Formula, Symmetry, Case, measured, Theory, Remark, E_surf [J/m2]
β-SrCN2, R-3m, "(10-10) surface, 3.4 Å film", -, DFT-r2SCAN, -, 0.77
TiPt4, Imma, "(001) surface, 14.0 Å film", -, PET-OMat-S (machine-learned potential), -, 1.66
ZrGe (zirconium monogermanide), "Cmcm, #63", "(010) face, 5.0 Å thin film", -, PET-MAD-S 1.6 (machine-learned potential), -, 1.45
Nb1 Si1 V1, "Pnma, #62", "(001) face, 11.8 Å thin film", -, DFT-PBEsol, -, 3.02
Bi2 F8 Fe1, "C2/m, #12", "(100) face, 9.3 Å thin film", -, CHGNet 0.3.0 (machine-learned potential), -, 0.60
fluorite cerium(IV) oxide, -, "(111) face, 9.3 Å thin film", "CeO2 (Fm-3m): mean surface energy 0.86 J/m² (surface enthalpy, hydrated surface, averaged over facets, calorimetry on nanoparticles)", DFT-r2SCAN, -, 0.86
Hf2 Ta3, "C2/m, #12", "(001) face, 11.6 Å thin film", -, DFT-PBEsol, -, 2.30
Pb3 S1 Se1 Te1, "C2/m, #12", "(100) face, 19.5 Å thin film", -, DFT-r2SCAN, -, 0.34
O5 Ta1 V1, "P4/n, #85", "(100) face, 3.4 Å thin film", -, WC, doubtful: it includes the strain energy of another functional's geometry, 1.58
Al2 As3 In3 P2, "Imm2, #44", "(100) face, 4.1 Å thin film", -, DFT-PBEsol, -, 0.57
Cl6 K2 S1, "C2/m, #12", "(110) face, 11.1 Å thin film", -, DFT-r2SCAN, -, 0.10
N2 Nb1 V1, "Imm2, #44", "(100) face, 4.3 Å thin film", -, DFT-r2SCAN, doubtful: it includes the strain energy of another functional's geometry, 3.24
Ag1 Pt8, "P-31m, #162", "(0001) face, 6.8 Å thin film", -, EAM (force field), -, 2.30
Ti6Ga2As, P-62m, "(10-10) surface, 18.1 Å film", -, PET-OMAD-S (machine-learned potential), -, 2.03
Al3 Co1 Nb2, "P63/mmc, #194", "(10-10) face, 13.3 Å thin film", -, SevenNet-l3i5 (machine-learned potential), -, 1.71
Bi2 Fe1 Hf1 O6, "P21/c, #14", "(010) face, 6.0 Å thin film", -, PET-OMat-S (machine-learned potential), -, 0.59
Ba2 O4 Sc1, "I4/mmm, #139", "(100) face, 10.3 Å thin film", -, HSE03, doubtful: it includes the strain energy of another functional's geometry, 0.74
Au2 Bi1 Cu2 Sn1, "I4mm, #107", "(100) face, 8.4 Å thin film", -, DFT-r2SCAN, -, 0.79
Ge1 La2 Ni3, "P-6m2, #187", "(11-20) face, 4.1 Å thin film", -, DFT-PBEsol, -, 1.39
B1 scandium monoarsenide, -, "(001) face, 13.5 Å thin film", -, DFT-PBEsol, -, 0.79
Ca4PBr5, C2/m, "(010) surface, 8.3 Å film", -, DFT-HSE06, -, 0.49
MnGaSi, I4/mmm, "(001) surface, 9.2 Å film", -, DFT (LDA), doubtful: it includes the strain energy of another functional's geometry, 1.18
CsKO, C2/m, "(001) surface, 20.3 Å film", -, DFT-r2SCAN, -, 0.19
Au2 Sn1 Sr3, "P4/mmm, #123", "(101) face, 3.6 Å thin film", -, DFT-r2SCAN, -, 0.76